DFT results

Q: What does optB88-vdW give for Hf4Al (I4/m)?
A: The computed band gap is 0.00 eV.

Q: What does HSE06 give for Au3Rh (Pm-3m)?
A: The computed band gap is 0.00 eV.

Q: What does DD-r2SCANH give for RaBaSrSe3 (#12)?
A: The computed band gap is 3.64 eV.

Q: What does r2SCAN give for niobium gallium carbide (#160)?
A: The computed band gap is 0.00 eV.